Simulation summary

Compound, Symmetry, Functional, E_form [eV per atom]
SiF4, I-43m, r²SCAN+rVV10, -3.40
Na3LiMo4O12, Im-3m, r2SCAN, -2.17